Simulation summary

[LDA (VWN)] AlB2-type ZrB2 (P6/mmm): mean density of states in a window of roughly ±0.4 eV centred on E_F = 0.106 states/eV per atom
[PET-OMat-S (machine-learned potential)] intermetallic CoIn2 (I4/mcm, tetragonal): G_H = 36.98 GPa, isotropic Young's modulus in the Voigt–Reuss–Hill (VRH) scheme = 94.43 GPa, C11 = 123.3 GPa, C12 = 59.16 GPa, C13 = 42.65 GPa, C33 = 104.2 GPa